Calculated properties

With B3LYP-D4/C-PCM with 12 explicit outer waters, we obtain for C$_{2}$H$_{7}$NO in water (singlet, protonated at alcohol O; ligand, in any protonation state: ethanolamine) a mean number of hydrogen bonds accepted from the solute by outer-shell water molecules of 1.3 and a mean H-bond count with outer waters (solute as acceptor) of 2.7.

With B3LYP-D4/C-PCM with 12 explicit outer waters, we obtain for HSO$_{4}$(1−) (solvent: water) (singlet, protonated at sulfuryl O; ligand, in any protonation state: sulfate) a mean number of hydrogen bonds accepted from the solute by outer-shell water molecules of 1 and a mean H-bond count with outer waters (solute as acceptor) of 6.

Calculations on aqueous C2H2O3²⁻ (singlet; ligand, in any protonation state: glycolate) with B3LYP-D4/C-PCM with 12 explicit outer waters yield a mean number of hydrogen bonds accepted from the solute by outer-shell water molecules of 0.0 and a mean H-bond count with outer waters (solute as acceptor) of 7.3.

Calculations on the C$_{6}$H$_{14}$NO$_{4}$ monocation in an aqueous medium (singlet, protonated at alcohol O ×2, amine N and carboxyl O; ligand, in any protonation state: bicinate) with B3LYP-D4/C-PCM with 12 explicit outer waters yield a mean number of hydrogen bonds accepted from the solute by outer-shell water molecules of 3.7 and a mean H-bond count with outer waters (solute as acceptor) of 4.3.

Calculations on C$_{2}$H$_{4}$N$_{4}$ in water (singlet, protonated at ring N; ligand, in any protonation state: 3-amino-1,2,4-triazole) with B3LYP-D4/C-PCM with 12 explicit outer waters yield a mean number of hydrogen bonds accepted from the solute by outer-shell water molecules of 1.7 and a mean H-bond count with outer waters (solute as acceptor) of 3.3.

With B3LYP-D4/C-PCM with 12 explicit outer waters, we obtain for the doubly charged C$_{2}$H$_{6}$O$_{7}$P$_{2}$ anion in the aqueous phase (singlet, protonated at alcohol O and phosphoryl O ×2; ligand, in any protonation state: 1-hydroxyethane-1,1-diphosphonate) a mean number of hydrogen bonds accepted from the solute by outer-shell water molecules of 2.7 and a mean H-bond count with outer waters (solute as acceptor) of 11.

With B3LYP-D4/C-PCM with 12 explicit outer waters, we obtain for the C$_{3}$H$_{8}$NO$_{2}$ monocation in an aqueous medium (singlet, protonated at amine N and carboxyl O; ligand, in any protonation state: β-alaninate) a mean number of hydrogen bonds accepted from the solute by outer-shell water molecules of 3 and a mean H-bond count with outer waters (solute as acceptor) of 2.3.

Calculations on C$_{2}$H$_{5}$NO$_{2}$ in water (singlet, protonated at amine N; ligand, in any protonation state: glycinate) with B3LYP-D4/C-PCM with 12 explicit outer waters yield a mean number of hydrogen bonds accepted from the solute by outer-shell water molecules of 2.7 and a mean H-bond count with outer waters (solute as acceptor) of 3.7.

With B3LYP-D4/C-PCM with 12 explicit outer waters, we obtain for the C$_{10}$H$_{17}$N$_{2}$O$_{8}$ monocation in an aqueous medium (singlet, protonated at amine N ×2 and carboxyl O ×3; ligand, in any protonation state: ethylenediaminetetraacetate) a mean number of hydrogen bonds accepted from the solute by outer-shell water molecules of 3 and a mean H-bond count with outer waters (solute as acceptor) of 6.7.

With B3LYP-D4/C-PCM with 12 explicit outer waters, we obtain for C$_{6}$H$_{7}$O$_{7}$(1−) (solvent: water) (singlet, protonated at alcohol O and carboxyl O ×2; ligand, in any protonation state: citrate) a mean number of hydrogen bonds accepted from the solute by outer-shell water molecules of 2 and a mean H-bond count with outer waters (solute as acceptor) of 7.3.

Calculations on aqueous C4H4O4 (singlet, protonated at carboxyl O ×2; ligand, in any protonation state: maleate) with B3LYP-D4/C-PCM with 12 explicit outer waters yield a mean number of hydrogen bonds accepted from the solute by outer-shell water molecules of 2 and a mean H-bond count with outer waters (solute as acceptor) of 3.3.

With B3LYP-D4/C-PCM with 12 explicit outer waters, we obtain for the C$_{2}$H$_{4}$N$_{3}$ monocation in an aqueous medium (singlet, protonated at ring N ×2; ligand, in any protonation state: 1,2,4-triazole) a mean number of hydrogen bonds accepted from the solute by outer-shell water molecules of 2 and a mean H-bond count with outer waters (solute as acceptor) of 1.

Calculations on C$_{4}$H$_{5}$O$_{4}$(1−) (solvent: water) (singlet, protonated at carboxyl O; ligand, in any protonation state: succinate) with B3LYP-D4/C-PCM with 12 explicit outer waters yield a mean number of hydrogen bonds accepted from the solute by outer-shell water molecules of 1 and a mean H-bond count with outer waters (solute as acceptor) of 6.3.

With B3LYP-D4/C-PCM with 12 explicit outer waters, we obtain for C$_{3}$H$_{6}$NO$_{3}$(1−) (solvent: water) (singlet, protonated at alcohol O; ligand, in any protonation state: L-serinate) a mean number of hydrogen bonds accepted from the solute by outer-shell water molecules of 1.7 and a mean H-bond count with outer waters (solute as acceptor) of 6.7.

With B3LYP-D4/C-PCM with 12 explicit outer waters, we obtain for aqueous CHN4⁻ (singlet; ligand, in any protonation state: tetrazolate) a mean number of hydrogen bonds accepted from the solute by outer-shell water molecules of 0.0 and a mean H-bond count with outer waters (solute as acceptor) of 4.7.

Calculations on aqueous C2H10N2²⁺ (singlet, protonated at amine N ×2; ligand, in any protonation state: ethylenediamine) with B3LYP-D4/C-PCM with 12 explicit outer waters (remark: a structure keeps a stray imaginary mode) yield a mean number of hydrogen bonds accepted from the solute by outer-shell water molecules of 5 and a mean H-bond count with outer waters (solute as acceptor) of 0.0.

Calculations on C$_{4}$H$_{6}$O$_{5}$ in water (singlet, protonated at alcohol O and carboxyl O ×2; ligand, in any protonation state: L-malate) with B3LYP-D4/C-PCM with 12 explicit outer waters yield a mean number of hydrogen bonds accepted from the solute by outer-shell water molecules of 2.7 and a mean H-bond count with outer waters (solute as acceptor) of 4.7.

Calculations on C$_{5}$H$_{8}$O$_{2}$ in water (singlet, protonated at C; ligand, in any protonation state: acetylacetonate) with B3LYP-D4/C-PCM with 12 explicit outer waters yield a mean number of hydrogen bonds accepted from the solute by outer-shell water molecules of 0.0 and a mean H-bond count with outer waters (solute as acceptor) of 3.7.

Calculations on the doubly charged C$_{6}$H$_{7}$NO$_{6}$ anion in the aqueous phase (singlet, protonated at amine N; ligand, in any protonation state: nitrilotriacetate) with B3LYP-D4/C-PCM with 12 explicit outer waters yield a mean number of hydrogen bonds accepted from the solute by outer-shell water molecules of 0.0 and a mean H-bond count with outer waters (solute as acceptor) of 10.7.

With B3LYP-D4/C-PCM with 12 explicit outer waters, we obtain for the doubly charged C$_{3}$H$_{5}$NO$_{3}$ anion in the aqueous phase (singlet; ligand, in any protonation state: L-serinate) a mean number of hydrogen bonds accepted from the solute by outer-shell water molecules of 0.0 and a mean H-bond count with outer waters (solute as acceptor) of 8.3.